Computed values

W (space group Im-3m, no. 229), randomly distributed substitutional V on W sites, defect-to-lattice-site ratio 6.0:100 by r²SCAN on PBEsol geometries => approximate percentage of the projected density of states at EF on W atoms 92 %, approximate percentage of the projected density of states at EF on V atoms 8 %
reaction Rh(EtCp)(chd)* → Rh(EtCp)* + chd* on Rh(211) precovered with 7.9 O per nm², 1.78 nm² cell, chd: 1,3-cyclohexadiene by rev-vdW-DF2 (remark: this method missed its lab check on clean surfaces' barriers; the layer rearranges into a higher form than its reference, and a lower one may exist; it binds differently on the clean surface) => coverage-induced shift of the transition-state energy from its clean-surface value, both relative to the gas phase 2.30 eV
intermetallic Ag3Sn (space group Pmmn, no. 59), D0a with b < c < a, tensile loading in the [001] direction, remaining five stress components at zero by RPBE (remark: the same calculation in r2SCAN missed its lab check; in r2SCAN an instability sets in before the peak) => tensile σ_ideal (first true-stress peak) 3.85 GPa
m-HfO2, Ag in an interstitial position (Ag_i), charge +2, spin 1/2, about Ci symmetry, nucleus: O with 3 Hf at 2.02 to 2.13 Å, 4.68 Å from the atom with the most spin, mean of 2 alike by HSE06 hybrid DFT => principal component of A(¹⁷O) with the smallest absolute value -0.37 MHz, ¹⁷O principal hyperfine coupling constant (middle by magnitude) -0.49 MHz, ¹⁷O A-tensor eigenvalue of largest magnitude -3.71 MHz, core correction A1c to the ¹⁷O Fermi-contact hyperfine coupling 0.86 MHz
(2×1)-reconstructed Ge(100) carrying one H on every dimer atom, etch step (*Ge)2GeI2 + I(g) → (*Ge)GeI3 + *Ge• (I• breaking the Ge-Ge back bond; once the site has reacted with 1 HI), lateral cell area of 1.28 nm² by HSE06-D3(BJ)//r²SCAN+rVV10 with a ωB97M-V cluster correction (remark: not checked against measurements; without the halogen atom's spin-orbit coupling) => ΔE_ads before reaction (negative if bound) -0.57 eV, reaction energy from the separated reactants to the product -0.73 eV
hexagonal La2O3 (space group P-3m1), Si on La's site, charge +1, nearly C3v symmetry, local vibrational mode: the highest of 3, 2-fold degenerate by HSE06 at r²SCAN's lattice (remark: its lab check passed, but had no case like this) => harmonic vibrational wavenumber 879 cm-1
amorphous In-Ga-Zn-O (In:Ga:Zn = 2:1:3), O atom (bonded to 1 In and 3 Zn; 2.91 Å from the defect) at an O vacancy holding two H (charge 0; as two H on metals; the missing O was bonded to 4 In; nearest metals In at 2.2 Å, In at 2.3 Å, In at 2.4 Å, In at 2.8 Å and Zn at 3.0 Å) by r2SCAN meta-GGA (remark: such values missed their lab check; a learned potential made the glass) => ¹⁷O quadrupole coupling constant (C_Q) -2.06 MHz, asymmetry parameter η of the electric field gradient tensor 0.62
the reaction Ru(cymene)(chd)* → Ru(cyclo[C(CH(CH2)(CH3))CHCHC(CH3)CHCH])(chd)* + H* on Ru(10-15) precovered with 11.8 H per nm², 1.69 nm² cell, chd: 1,3-cyclohexadiene, cymene: p-cymene by harmonic transition-state theory on r²SCAN+rVV10//rev-vdW-DF2 (remark: the same calculation in rev-vdW-DF2 missed its lab check on clean surfaces' barriers; an adsorbate's ring lies on the surface, and has nearly left its metal; an adsorbed state may be short-lived; it may split as it lands; the barrier may be far too high, as the path may not begin at the reactant's lowest pose; may be too fast, as any rise to the separated fragments isn't counted) => log10 of the forward rate constant in s⁻¹ at 200 °C 0.0, log10 of the forward rate constant in s⁻¹ at 300 °C 2.0, log10 of the forward rate constant in s⁻¹ at 400 °C 3.5
a-In-Ga-O (cation ratio In:Ga = 1:1), O atom (bonded to 2 In and 1 Ga; 3.99 Å from the defect) at interstitial H (charge +1; as a hydroxyl; nearest metals In at 2.5 Å, Ga at 2.5 Å, Ga at 2.7 Å, Ga at 3.1 Å and Ga at 3.1 Å) by r2SCAN meta-GGA (remark: such values missed their lab check; a learned potential made the glass; includes a lasting rearrangement of the glass) => ¹⁷O quadrupole coupling constant (C_Q) 5.71 MHz, asymmetry parameter η of the electric field gradient tensor 0.24
transition state in the aqueous oxidation of the Si-Ge bond of SiH(GeH3)2-GeH3 (a cluster model of SiGe) by H2O2 with HCl, 3 further explicit waters, etchant at 1 mol/L, its parts already together, one-step oxidation; at this point: Si-O forms, Ge-O forms, Si-Ge breaks, O-O breaks and 2 H transfers by ωB97M-V/SMD//B3LYP-D4 => Wiberg bond index (WBI) for the Si-Ge bond to the departing group 0.83, intrinsic atomic orbital partial charge on the central silicon atom 0.42 e, IAO partial charge of the leaving germanium atom 0.21 e, bond order (Wiberg) of the nascent Si–O bond 0.35
Ga2O3 with an amorphous structure, reaction Ga-O + HF → Ga-F + H-O of one molecule with one Ga-O bond, scission of a representative 1.9 Å bond, with 4 O around the attacked gallium and 3 Ga around the leaving oxygen, whose other bonds lie 101° and 137° from it by r²SCAN+rVV10 (remark: this method missed its lab check on reaction energies; a learned potential made the glass; other bonds change too; the search is unsure in glasses with a metal; the molecule falls apart with no barrier; includes a lasting rearrangement of the glass) => ΔrG at 25 °C and gas partial pressures of 1 bar each 0.21 eV, ΔrG at 400 °C and gas partial pressures of 1 bar each 0.82 eV, ΔrG at 900 °C and gas partial pressures of 1 bar each 1.61 eV
a-In-Zn-O (cation ratio In:Zn = 1:2), O atom (bonded to 1 In and 3 Zn at 1.92 to 2.13 Å), sample 7, generated by quenching, no defect introduced by LAK on r²SCAN geometries (remark: such values missed their lab check; a learned potential made the glass) => ¹⁷O quadrupole coupling constant (C_Q) -1.18 MHz
dissociation of adsorbed cyclo[CH(SiCl2)CHCHCHCH] into adsorbed Cp and adsorbed SiCl2 on Si/Ti-terminated C54 TiSi2(131), with axes a < b < c by rev-vdW-DF2 (remark: this method missed its lab check) => energy barrier for the surface reaction from the adsorbed initial state 0.76 eV
zirconium nitride (ZrN) (space group Fm-3m, no. 225), vacancy-mediated migration of Ir, on the N sublattice, in a pair with one N vacancy by optB86b-vdW on r²SCAN geometries (remark: the same calculation in r2SCAN missed its lab check) => Ea for diffusion at constant cv 3.41 eV
a-In-Zn-O (cation ratio In:Zn = 1:5), O atom (bonded to 4 Zn; 3.63 Å from the defect) at an O vacancy (charge +2; the missing O was bonded to 4 Zn; nearest metals Zn at 2.0 Å, Zn at 2.1 Å, Zn at 2.3 Å, Zn at 2.5 Å and Zn at 3.3 Å) by LAK on r²SCAN geometries (remark: such values missed their lab check; a learned potential made the glass; includes a lasting rearrangement of the glass) => ¹⁷O quadrupole coupling constant (C_Q) -2.55 MHz
wet-etch step in which aqueous H2O2 breaks the Zr-O bond of the ZrO2 cluster model Zr(OH)3-OZr(OH)3 while keeping its own O-O bond, pathway other than the lowest located, new ligand first coordinates at the metal center, 3 additional waters treated explicitly, 1 molar etchant by PBE0-D3(BJ)/SMD//B3LYP-D4 (remark: this method missed its lab check; the metal has fewer neighbors than in many solids, so may react far more easily than its film; the metal may hold too few waters; ωB97M-V's barriers on metals are below measured ones; forms with a further bridge, which can be much lower, were left out) => Gibbs energy of activation at 25 °C taken as the largest increase from the reactants or any preceding minimum 49.2 kJ/mol
bilayer of a-HfO2 on top of a-Al2O3, Al atom (bonded to 5 O at 1.76 to 1.95 Å; 2.2 Å from the defect's centre; 0.9 Å into the amorphous Al2O3 from the interface) at an O vacancy with added H (charge +3; 1.2 Å into the amorphous HfO2 from the interface) in a stack by HSE06 hybrid DFT (remark: one small model of the interface; includes a wider rearrangement of the stack; atoms move off their sites; the passivant doesn't stay bonded at the defect) => IAO-derived net atomic charge q(Al) in the ground state 1.31 e
cubic CdTe, cadmium divacancy (V_Cd–V_Cd), most stable geometry for each charge state by HSE06 hybrid DFT (remark: the pair may not be bound; not checked against measurements) => defect relaxation volume in charge state -3 at EF = E_VBM -46.7 Å³, trace of the relaxation volume tensor for q = -3, EF at the CBM -88.0 Å³, lower bound over defect orientations of the formation energy change per unit tensile biaxial strain in the (001) plane, charge -3, Fermi level at VBM 77 meV/%, max. slope of formation energy vs. (001) biaxial tensile strain across orientational variants of the defect, q = -3, EF = VBM 89 meV/%, dE_f/dε for uniaxial stress ∥ [110] (ε > 0 in tension, q = -3, EF = E_VBM, min. over orientations) 31 meV/%, formation energy change per unit tensile strain under [110] uniaxial stress, highest value over orientations, q = -3, EF at the valence band maximum 57 meV/%
pristine Ir(111), band of the C-C stretch of CH bonded to two C and Ir (mixed with the C-C stretch of C bonded to three C; one mode per cell) at the reacting site after the step Pt(MeCp)Me3 → Pt(MeCp)Me2* + Me*, lateral cell size 1.0 nm² by rev-vdW-DF2 (remark: not checked against measurements; other bonds also changed, which the equation doesn't show; the product may have lower forms) => infrared intensity I⊥ (per cell, field perpendicular to the surface plane) 0.0 km/mol
gaseous pyrrole, C atom (bonded to H and 2 C; one of 2 alike), isolated molecule by all-electron r²SCAN ΔSCF on r²SCAN+rVV10 geometries => C 1s CLS relative to C coordinated to 4 H in an isolated CH4 molecule -0.98 eV
Rh_6/m-WO3(001) (clean surface), lowest-energy geometry found, no chemical reaction with the support by rev-vdW-DF2 (remark: the same calculation in r2SCAN+rVV10 missed its lab check; may include a change of the surface itself; the program warned about an electronic state) => detachment energy of one atom to an isolated adatom 1.06 eV
one oxygen atom introduced into the amorphous Ti35Al15N50 structure, single cell, highest saddle along the lowest-barrier percolating path, neighbours Al at 1.75, 1.81, 1.93, 2.18 Å, no ZPE by RPBE on rescaled r²SCAN geometries (remark: not checked against measurements; the glass itself settled at a saddle, which makes this unsure; one hop may have a higher saddle; for H in metallic glasses such barriers are mostly above the measured ones; a learned potential made the glass) => per-atom activation energy of the permeation coefficient with spin-triplet O2 gas as the reference -1.75 eV, diffusion energy barrier 2.77 eV
oxidation of the Si–Si bond in the silicon cluster model SiF3-SiH2OH by HO2⁻ in aqueous solution, alternative path (not the lowest found) via multi-step oxidation, 3 extra explicit waters, 1 M etchant by ωB97M-V/SMD//B3LYP-D4 (remark: this method missed its lab check) => Gibbs energy of activation at 25 °C taken as the largest increase from the reactants or any preceding minimum 70.4 kJ/mol
β-Si3N4(0001) with 6.0 NH2 and 6.0 NH per nm², etch step (*N)2(*NH)Si(SH) + HCl(g) → (*N)2(*NH)SiCl + H2S(g) (HCl replacing SH), 1.50 nm² cell by r²SCAN+rVV10 (remark: a proton is already shared or passed in the adsorbed state; the saddle may be that of another motion) => zero-point contribution to the activation barrier measured from the adsorbed reactant -0.15 eV